cubic aluminium nitride (F-43m), Ge_Al, 1 in 27 / GGA-PBE / substitution energy: 4.04 eV
CuNi3Sn2 intermetallic (Immm) / GGA-PBEsol / DOS near E_F (about ±0.2 eV): 0.640 states/eV per atom
ordered Ge0.5Si2.5N4 (I-4), S_N (next to 1 Ge and 2 Si), 1 in 16 / GFN1-xTB (tight binding) (remark: doubtful) / calculated largest energy gap near the Fermi level: 2.073 eV
elemental gallium (Ga) (R-3m), (0001) surface plane, 6.1 Å film / rev-vdW-DF2 / DOS near E_F (about ±0.2 eV): 0.413 states/eV per atom
InGa2AlO6 (indium gallium aluminum oxide) (R3) / r²SCAN (remark: doubtful: it includes the strain energy of another functional's geometry) / E_form: -2.27 eV per atom
ordered Mg0.8Zn0.2O (C2/m), (100) surface plane, 12.9 Å film / GGA-PBEsol / calculated minimum vertical band gap: 0.248 eV
HfZrSe2Te2 (P3m1), Bi_Te (next to 3 Zr), 12.5% Bi / optB88-vdW / DOS near E_F (about ±0.4 eV): 0.280 states/eV per atom
ordered Hf0.5Ti0.5S2 (Pc), (010) surface plane, 6.0 Å film / GGA-PBE / work function: 5.60 eV